First-principles data

Crystal, Symmetry, Method, Result, experimental value
Y6InAs2Te3, "C2/m, #12", r2SCAN+rVV10, "ħω_p (intraband, unscreened) 2.80 eV; lowest bare plasma energy over all polarisations 2.39 eV; energy of the lowest plasmon mode 15.57 eV; solar absorptance α_s (opaque) 61 %; VLT (10 nm film) 52 %; width of the hyperbolic region 0.00 eV", -
Y(CH3ON)2(HCO2)3, "C2, #5", r2SCAN, second-order elastic constant C46 0.6 GPa, -
PuPtIn, "P-62m, #189", r2SCAN, size of the spin moment per plutonium atom with spin-orbit interaction included 4.68 μB, -
CaYPd6, "P-6m2, #187", r2SCAN, absorptive part of the interband relative permittivity at 3 eV 17; absorptive part of the interband relative permittivity at 5 eV 6.0, -
RbHg3Br7, "C2/m, #12", r2SCAN+rVV10 shifted to the HSE06 gap, "refractive index at 589 nm for light polarized at 43° to a 1.92; refractive index n along [010] at λ = 589 nm 2.11; refractive index (589 nm, 38° from c) 2.41", -
SrAlSi, "I41md, #109", r2SCAN, real part of the relative permittivity at 633 nm 4.4; imaginary part of the dielectric function at 633 nm 11, -
Fr2NaMnAs2, "Ibam, #72", r2SCAN+rVV10, principal component of the electric field gradient at the manganese site -1.74 ×10²¹ V/m²; EFG asymmetry parameter η at the Mn site 0.58; absolute value of the nuclear quadrupole coupling constant of manganese 13.9 MHz; max. NQR freq. (Mn) 3.93 MHz; principal component of the electric field gradient at the arsenic site 4.69 ×10²¹ V/m²; EFG asymmetry parameter η at the As site 0.87, -
C8H10K2O10, "P21/c, #14", r2SCAN+rVV10, "bulk/shear modulus ratio 1.93; v_l 4.98 km s⁻¹; transverse sound velocity 2.76 km s⁻¹; Debye-averaged speed of sound 3.07 km s⁻¹; characteristic Debye temperature Θ 430 K; κ_ph,min 1.3 W/(m K)", -
RbYS2, "R-3m, #166", r2SCAN+rVV10, average electron effective mass 0.56 m_e, -
HfZr3As2P2, P3m1, r2SCAN, Hf 5d PDOS at E_F (states/eV/Hf atom) 0.41; Zr 4d PDOS at E_F (states/eV/Zr atom) 0.47; As 4s PDOS at E_F (states/eV/As atom) 0.005; As 4p PDOS at E_F (states/eV/As atom) 0.043; P 3p PDOS at E_F (states/eV/P atom) 0.030, -
Y3RhIr2InSn2, "Amm2, #38", r2SCAN, avg. Bader vol. (Y) 14.9 Å³; avg. Bader vol. (Rh) 21.9 Å³; avg. Bader vol. (Ir) 28.3 Å³; avg. Bader vol. (In) 21.5 Å³; avg. Bader vol. (Sn) 22.4 Å³, -
IrSi3P3, "P1, #1", r2SCAN, second-order elastic constant C24 -2.4 GPa; second-order elastic constant C25 18.4 GPa; second-order elastic constant C26 21.8 GPa; second-order elastic constant C34 -15.7 GPa; second-order elastic constant C35 -19.4 GPa; second-order elastic constant C36 -29.4 GPa, -
Pd2PtGe, "P4/mmm, #123", r2SCAN, Pd 4d PDOS at E_F (states/eV/Pd atom) 0.26; Pt 5d PDOS at E_F (states/eV/Pt atom) 0.34; Ge 4s PDOS at E_F (states/eV/Ge atom) 0.014; Ge 4p PDOS at E_F (states/eV/Ge atom) 0.073, -
RbBaSbSe4, "P21/m, #11", r2SCAN+rVV10, mean Bader effective charge Q_B of Rb 0.83 e; mean Bader effective charge Q_B of Ba 1.48 e; mean Bader effective charge Q_B of Sb 1.17 e; mean Bader effective charge Q_B of Se -0.87 e, -
strontium ferrate(IV), "P21/m, #11", r2SCAN+U, formation energy relative to the convex hull 135 meV per atom; crystal density 4.30 g/cc, "SrFeO3 (perovskite, Pm-3m): density 5.488 g/cm³ (from unit-cell volume)"
Sc12ZnIn3, "P4/mmm, #123", r2SCAN, mean Bader effective charge Q_B of Zn -2.34 e; mean Bader effective charge Q_B of In -2.43 e, -
Cu8Ga3, "C2/m, #12", r2SCAN, bulk resistivity times mean free path along the axis where the product is largest 9.52 ×10⁻¹⁶ Ω m², -
AgPt2Te3, "P-3m1, #164", r2SCAN, shear modulus μ 19.9 GPa; modulus of elasticity in tension 52.8 GPa; Poisson ratio 0.33; crystal density 9.92 g/cc; bulk modulus (K) 49.1 GPa; elastic anisotropy (universal index) 1.9, -
LiNiPa2S5, "Cmc21, #36", r2SCAN, total spin magnetic moment with spin-orbit coupling 1.18 μB per formula unit, -
silver pyrosulfate, "C2/m, #12", r2SCAN shifted to the HSE06 gap, n_c(589 nm) 1.71; refractive index n along [010] at λ = 589 nm 1.72; refractive index along a* (λ = 589 nm) 1.72, -
Sc6NiGa5, Cmmm, r2SCAN, 4p-projected electron count per Ga site in the occupied bands 2.5; normalized first moment of the occupied Ga 4p projected density of states about E_F -2.63 eV, -
SrZn2GeSi, "I4mm, #107", r2SCAN, colour parameter L* 76; CIE 1976 a* coordinate 3; CIELAB yellow-blue coordinate b* -5; chroma in the CIE L*a*b* colour space 6, -
Eu2Zn2P3, "C2/m, #12", r2SCAN, Eu 5d PDOS at E_F (states/eV/Eu atom) 0.096; Eu 4f PDOS at E_F (states/eV/Eu atom) 0.24; Zn 3d PDOS at E_F (states/eV/Zn atom) 0.003; P 3p PDOS at E_F (states/eV/P atom) 0.051, -
CsLiCeCl5, "C2/c, #15", r2SCAN+U, avg. Bader vol. (Cs) 39.6 Å³; avg. Bader vol. (Li) 3.9 Å³; avg. Bader vol. (Ce) 20.1 Å³; avg. Bader vol. (Cl) 38.0 Å³, -
Zn2Sn2SbP3, "C2, #5", r2SCAN+rVV10 shifted to the HSE06 gap, refractive index in the long-wavelength limit 3.40; high-frequency relative permittivity 11.5; n(589 nm) 4.26; static electronic birefringence 0.161; birefringence at a wavelength of 589 nm 0.509; direct-transition absorption onset at α = 1 × 10⁴ cm⁻¹ 1.20 eV, -
RhSbS, "Pca21, #29", HSE06, "calculated smallest direct band-gap energy E_g,dir 1.82 eV; calculated E_g^SOC 1.47 eV; calculated lowest direct bandgap including spin-orbit interaction 1.74 eV", -
RbSnSbTe3, P21/m, HSE06, "calculated smallest direct band-gap energy E_g,dir 1.07 eV; calculated E_g^SOC 0.82 eV; calculated lowest direct bandgap including spin-orbit interaction 0.94 eV", -
ZnInGa2, "P4/mmm, #123", r2SCAN, Zn 3d PDOS at E_F (states/eV/Zn atom) 0.010; In 5s PDOS at E_F (states/eV/In atom) 0.13; In 5p PDOS at E_F (states/eV/In atom) 0.21; Ga 4s PDOS at E_F (states/eV/Ga atom) 0.12; Ga 4p PDOS at E_F (states/eV/Ga atom) 0.30, -
TiNb3Mo4, "Pmmm, #47", r2SCAN, "ħω_p (intraband, unscreened) 7.00 eV; lowest bare plasma energy over all polarisations 6.26 eV; energy of the lowest plasmon mode 11.03 eV; negative of the ratio of the real to the imaginary part of the permittivity at 633 nm 0.17; solar absorptance α_s (opaque) 31 %; VLT (10 nm film) 21 %", -
Tutton salt Tl2Cu(SeO4)2·6H2O, -, r2SCAN+U, magnetic moment on the copper atom 0.78 μB, -
La2(HPO3)3·2H2O, P-1, r2SCAN, formation energy relative to the convex hull 31 meV per atom; atomization energy per atom 4.96 eV per atom; crystal density 3.45 g/cc, -
W2(HPO4)3(PO4), "P1, #1", r2SCAN+U, total spin magnetic moment with spin-orbit coupling 2.92 μB per formula unit, -